Al4GaB3N8 [Cm, monoclinic], neutral V(N) (site 5 of 8), 48-atom cell by DFT (r2SCAN) → mean outward shift of the defect site's first shell of neighbours -0.050 Å, largest shift of a host atom 0.140 Å
Mo3TiS4Se4 [P3m1, trigonal], neutral V(S) (site 1 of 4), 36-atom cell by r²SCAN+D3(BJ) → mean outward shift of the defect site's first shell of neighbours 0.031 Å, largest shift of a host atom 0.132 Å
Ga2MnTa [P4/mmm, tetragonal], neutral Ga(Mn), 32-atom cell by DFT (r2SCAN) → mean outward shift of the defect site's first shell of neighbours 0.028 Å, largest shift of a host atom 0.088 Å
Pt9Mn2Hf [P4/mmm, tetragonal], neutral V(Mn), 24-atom cell by DFT (r2SCAN) → mean outward shift of the defect site's first shell of neighbours -0.029 Å, largest shift of a host atom 0.076 Å
Mo2Se3Te [R3m, rhombohedral], neutral V(Se) (site 1 of 3), 24-atom cell by r²SCAN+rVV10 → mean outward shift of the defect site's first shell of neighbours -0.058 Å, largest shift of a host atom 0.064 Å
Tl3FrI4 [Cmmm, orthorhombic], neutral Tl(I) (next to 1 Fr and 5 Tl), 32-atom cell by DFT (r2SCAN) → mean outward shift of the defect site's first shell of neighbours -0.045 Å, largest shift of a host atom 0.262 Å
Pt14CoV [P4/mmm, tetragonal], neutral v(Pt) (site 4 of 5), 32-atom cell by DFT (r2SCAN) → mean outward shift of the defect site's first shell of neighbours -0.083 Å, largest shift of a host atom 0.099 Å
In3AuCo [P3m1, trigonal], neutral Co(In) (8-fold site), 30-atom cell by DFT (r2SCAN) (remark: doubtful) → mean outward shift of the defect site's first shell of neighbours -0.110 Å, largest shift of a host atom 0.185 Å
AlInPAs [Pmm2, orthorhombic], neutral As(In) (next to 2 As and 2 P), 32-atom cell by DFT (r2SCAN) → mean outward shift of the defect site's first shell of neighbours -0.005 Å, largest shift of a host atom 0.040 Å
La2PTe [R3m, rhombohedral], neutral Te(P), 28-atom cell by DFT (r2SCAN) → mean outward shift of the defect site's first shell of neighbours 0.171 Å, largest shift of a host atom 0.184 Å
TiHf2Ge2 [P4/mbm, tetragonal], neutral V(Hf), 30-atom cell by DFT (r2SCAN) → mean outward shift of the defect site's first shell of neighbours -0.072 Å, largest shift of a host atom 0.156 Å
Sn2Au3Ca2 [C2/m, monoclinic], neutral Ca(Au) (3-fold site), 42-atom cell by DFT (r2SCAN) → mean outward shift of the defect site's first shell of neighbours -0.050 Å, largest shift of a host atom 0.398 Å